| crystal | space group | system | theory | remark | result |
|---|---|---|---|---|---|
| amorphous Ga-Zn oxide (Ga:Zn = 1:1) | - | H atom (neighbours Ga at 1.63 Å (which has 4 O), Zn at 1.86 Å (4 O); nearest O at 2.52 and 2.54 Å) at an O vacancy holding one H (charge 0; as H on metal; the missing O was bonded to 2 Ga and 1 Zn; nearest metals Zn at 1.8 Å, Ga at 1.9 Å, Zn at 2.5 Å, Ga at 2.8 Å and Ga at 3.3 Å) | LAK on r2SCAN geometries | not checked against measurements; a learned potential made the glass; this form is never the stable one in HSE06 | isotropic hyperfine coupling a$_{iso}$(¹H) 6.6 MHz; weakest principal hyperfine coupling to the hydrogen-1 nucleus 5.5 MHz; principal ¹H hyperfine coupling constant of intermediate magnitude 5.6 MHz; A$_{max}$(¹H) (hyperfine principal value of largest magnitude) 8.8 MHz |
| V_O defect in the TaC(001)–m-HfO$_{2}$(001)–TaC(001) sandwich | - | interface 2, m-HfO$_{2}$ side, 4.7 Å from the electrode's surface plane, site bonded to 3 Hf, 7.5×10¹³ /cm² | LAK | one site in one model; not checked against measurements | E^f at E$_{F}$ of the metal electrode, vs. O$_{2}$ molecules 5.90 eV; O scavenging energy, site to electrode interstitial (negative if favorable) 7.58 eV; gettering energy of this site's O at pre-existing C vacancies in the electrode (negative = favorable) 3.24 eV; ΔE(O: this site → nearer interface), negative if favorable 0.92 eV |
| graphite(0001) surface | - | one impact of a neutral 30 eV Ar atom, incident along the normal, on a line that passes 0.70 Å from C at the top and 0.72 Å from C at the top, slab at 0 K | r2SCAN molecular dynamics | not checked against measurements; one trajectory, not a mean | kinetic energy retained by the reflected argon 2.12 eV; fraction of incident energy retained by the reflected Ar 7.1 %; polar emission angle of reflected argon, measured from the target normal 2 °; angle between the incident and final velocities of the scattered Ar 178 ° |
| low-density a-InGaZnO$_{4}$ (ρ = 4.75 g/cm³) | - | O atom (neighbours Zn at 1.97 Å (which has 3 O), Zn at 2.04 Å (4 O), In at 2.20 Å (6 O), In at 2.25 Å (6 O); 3.54 Å from the defect) at an O vacancy holding one H (charge 0; as H on metal; the missing O was bonded to 1 In, 1 Ga and 1 Zn; nearest metals In at 1.8 Å, Zn at 2.0 Å, Ga at 2.3 Å, In at 3.7 Å and Zn at 4.1 Å) | HSE06 on r2SCAN geometries | not checked against measurements; a learned potential made the glass; this form is never the stable one in HSE06 | ¹⁷O isotropic hyperfine coupling constant -17.9 MHz; ¹⁷O hyperfine tensor eigenvalue closest to zero -13.7 MHz; ¹⁷O hyperfine tensor eigenvalue of second-largest magnitude -13.8 MHz; ¹⁷O hyperfine principal value (largest in magnitude) -26.1 MHz |
| conversion of the ring substituent C(C)(CH$_{3}$) to C(C)(CH$_{2}$) in adsorbed cyclo[C(C(C)(CH$_{3}$))CHCHC(CO)CHCH], with release of H* onto Ru(10-11) | - | - | rev-vdW-DF2 | not checked against measurements | reaction energy with each species adsorbed separately -0.33 eV |
| the Σ17 (223)[1-10] symmetric tilt grain boundary in fcc Cu | - | - | r2SCAN | - | minimum Cu-Cu distance 2.36 Å |
| Cl on O's site in amorphous In2O3 | - | at an O site originally bonded to In at 2.09 Å, In at 2.14 Å, In at 2.21 Å, In at 2.27 Å, Fermi level at the conduction band minimum, against ½Cl2 and ½O2 | r2SCAN | a learned potential made the glass; not checked against measurements; one site in one model; a lower form of another sort isn't counted | charged-state formation energy (q = +1) 1.58 eV |
| removal of one neutral hydrogen atom from gaseous Nb(O)H3⁻ to leave Nb(O)H2⁻ | - | - | ωB97M-V//ωB97X-D3(BJ) | not checked against measurements | energy change on dissociation at 0 K 2.99 eV |
| gaseous In(OiPr)2 | - | name: diisopropoxoindium | binary-encounter-Bethe (BEB) theory on Hartree-Fock orbitals with an ωB97M-V threshold | not checked against measurements | k$_{iz}$ (Maxwellian, T$_{e}$ = 2 eV) 4.8e-16 m³/s; k$_{iz}$ (Maxwellian, T$_{e}$ = 3 eV) 3.7e-15 m³/s; k$_{iz}$ (Maxwellian, T$_{e}$ = 5 eV) 2.5e-14 m³/s; k$_{iz}$ (Maxwellian, T$_{e}$ = 10 eV) 1.4e-13 m³/s |
| Si(OSiH$_{3}$)$_{2}$F–OSiH$_{3}$ + H2O (aqueous Si–O cleavage assisted by NH$_{3}$, SiO$_{2}$ cluster model) | - | 3 additional explicit water molecules, 1 M etchant, associative mechanism | LC-ωPBE-D3(BJ)/SMD//B3LYP-D4 | this method missed its lab check; the change with temperature is unreliable | common logarithm of the transition-state theory (TST) rate per bond per second in 1 molar etchant at 80 °C 2.3 |
| B-doped wurtzite Al$_{0.67}$Sc$_{0.33}$N with B on 16.7% of cation sites | - | (0001) film, -3% biaxial strain, Al$_{24}$Sc$_{16}$B$_{8}$N$_{48}$ SQS cell, homogeneous polarization switching via the h-BN-like structure | r2SCAN | not checked against measurements | activation barrier for ferroelectric switching 290.9 meV per formula unit; relative energy of the reversed state (initial state = 0, dopants not redistributed) 15.3 meV per formula unit |
| iridium monosilicide (IrSi) | #62 | Si on Ir's site paired with one Ir vacancy | RPBE | the same calculation in r2SCAN missed its lab check on diffusion in compounds; the perfect crystal would probably distort at 0 K; a lower path may exist; the crystal distorts easily, so it may depend on the cell; may not be converged with the cell's size | sum of defect formation energy and migration barrier along a, stoichiometric crystal at 300 °C 7.66 eV; activation energy for diffusion along b (formation + migration), stoichiometric crystal at 300 °C 6.90 eV; Q∥c (formation plus migration), stoichiometric crystal at 300 °C 7.52 eV |